polonium (P3221, No. 154) by GGA-PBEsol -> D(E) averaged from about 0.2 eV below to about 0.2 eV above E_F 0.127 states/eV per atom, average band velocity magnitude at E_F 4.901 10⁵ m/s
Sn2MnTe4 (C2/m, No. 12), moments aligned in the same direction by HSE -> magnetic moment 0.5 μB/atom
Hf2SSeTe2 (Pmm2, No. 25), external pressure of 1 GPa by r²SCAN -> cell length a 3.799 Å, cell length b 12.16 Å, unit cell dimension c 7.373 Å, volumetric mass density 7.051 g/cm3, ⟨d_NN⟩ 2.615 Å, shortest bond length from Se to its first coordination sphere 2.512 Å
CoPdGe2Si2 (R-3m, No. 166) by GGA-PBEsol -> volume per atom 15 Å^3/atom
Hf2FeIr2CoGa2 (P-4m2, No. 115) by HSE -> elastic stiffness coefficient c13 150.5 GPa, elastic stiffness coefficient c33 303.3 GPa, elastic stiffness coefficient c44 120.1 GPa, maximum site-projected spin moment 1.632 Bohr magnetons, Poisson's ratio (Voigt–Reuss–Hill average) 0.287, longitudinal sound velocity v_l (polycrystalline) 4.899 km/s
C28H22O2S4 (P21/c, No. 14), external pressure of 0.5 GPa by HSE06+D3(BJ) (remark: doubtful: the cell isn't fully relaxed; without LO-TO splitting) -> highest-frequency Γ mode without LO–TO splitting 3272 cm-1
C16H4Br4N4 (P-1, No. 2), (100)-plane biaxial strain: +2.4% by HSEsol -> calculated lowest direct bandgap 2.362 eV, m_h* (harmonic average over directions) 1.519 m_0
Pu3Si2 (P4/mbm, No. 127) by N12 -> D(E) averaged from about 0.2 eV below to about 0.2 eV above E_F 3.493 states/eV per atom, spin polarization ratio near the Fermi energy 75.89 %, maximum site-projected spin moment 5.111 Bohr magnetons
MnGaAl (P42/mmc) by SevenNet-l3i5 (machine-learned potential) (remark: without LO-TO splitting) -> highest-frequency Γ mode without LO–TO splitting 359 cm-1
Fe4PtMn4 (I4/mmm) by mBEEF -> D(E) averaged from about 0.2 eV below to about 0.2 eV above E_F 0.532 states/eV per atom, spin polarization ratio near the Fermi energy -41.54 %, maximum site-projected spin moment 3.811 Bohr magnetons
Ti3Rh5Al4 (Pmm2, No. 25) by r²SCAN (remark: doubtful: it includes the strain energy of another functional's geometry) -> enthalpy of formation -0.8 eV/atom
Ta8Co2AlGa (P422, No. 89), (001)-plane biaxial strain: -3% by HISS -> volume per atom 15 Å^3/atom
In3PAsSb (P3m1) by PET-OMat-S (machine-learned potential) -> polycrystalline shear modulus in the Voigt-Reuss-Hill approximation 20.90 GPa, polycrystalline Young's modulus (Hill) 54.22 GPa, elastic stiffness coefficient c11 75.65 GPa, elastic stiffness coefficient c12 29.70 GPa, elastic stiffness coefficient c13 26.60 GPa, elastic stiffness coefficient c33 83.66 GPa
MnFeCo2Ni (Fmm2, No. 42), (001)-plane biaxial strain: +1.2% by PBEsol+DMFT -> max. long-lived d moment (PM state) 1.905 Bohr magnetons, maximum equal-time d-shell moment 2.663 Bohr magnetons
Ca3Nb2O8 (R-3m) by optB88-vdW (remark: doubtful) -> m_h* (harmonic average over directions) 1.883 m_0
trimagnesium dinitride (P63/mmc, No. 194) by PET-OMAD-S (machine-learned potential) -> K_0 112 GPa
EuSrTi2O6 (I-42m, No. 121), (001)-plane biaxial strain: -0.75% by MACE-MPA-0 (machine-learned potential) -> volume per atom 12 Å^3/atom
Sn4HgSeTe4 (I4mm, No. 107), shear strain of +1.5% between the [110] and [001] directions by HSE -> calculated band-gap energy 0.0 eV
Cs4Au2BiP (Amm2, No. 38) by GGA-PBEsol -> softest optical mode frequency at q = 0 (negative if unstable) 23.57 cm-1
MgIr2Ga2 (P4/mbm, No. 127), external pressure of 3 GPa by r²SCAN -> D(E) averaged from about 0.2 eV below to about 0.2 eV above E_F 0.232 states/eV per atom
WRu4NiAl2 (R-3m, No. 166) by GGA-PBEsol -> enthalpy of formation -0.3 eV/atom
Rh7Sn3 (C2/m, No. 12), external pressure of 6 GPa by PET-MAD-S 1.6 (machine-learned potential) -> volume per atom 15 Å^3/atom
NaLiRaSnSe4 (I-4, No. 82) by HSE -> strong-absorption edge at α = 10 × 10⁴ cm⁻¹ 3.556 eV, reflectivity R(λ = 589 nm) 16.40 %, index of refraction at 589 nm 2.361, 589 nm extinction coefficient 0.000, index of refraction at 193 nm 2.290, 193 nm extinction coefficient 1.639
Y2ScZn6Al6 (Fmmm, No. 69), uniaxially strained by +1.2% along [001] by HISS -> D(E) averaged from about 0.4 eV below to about 0.4 eV above E_F 0.212 states/eV per atom, strain-induced change in total energy 1.305 meV atom⁻¹, axial stress under uniaxial loading (tensile positive) 1.866 GPa
Sr2TeSe2 (I4/mmm), at 2 GPa by M08-HX -> calculated lowest direct bandgap 4.509 eV
In2ScB2N5 (R3m, No. 160) by r²SCAN -> volume per atom 11 Å^3/atom
TiFeSb (P63mc, No. 186) by r²SCAN+SOC (remark: doubtful) -> magnetic moment 0.4 μB/atom
C12H16ZnN2S8 (C2/m, No. 12) by PET-OMAD-S+D3(BJ) (machine-learned potential) (remark: without LO-TO splitting) -> highest-frequency Γ mode without LO–TO splitting 3094 cm-1
V3FeN (Cmcm, No. 63) by r²SCAN -> D(E) averaged from about 0.2 eV below to about 0.2 eV above E_F 0.935 states/eV per atom
Ca2ZnSb2 (C2/m, No. 12), (010)-plane biaxial strain: +1% by HSE -> calculated lowest direct bandgap 0.319 eV, strain-induced change in total energy 1.515 meV atom⁻¹, average in-plane normal stress (+ tensile, − compressive) 0.852 GPa
Pb2SrCaSe4 (P2/m, No. 10) by HSE -> volume per atom 29 Å^3/atom
lanthanum lutetium oxide (Imma, No. 74) by r²SCAN -> volume per atom 15 Å^3/atom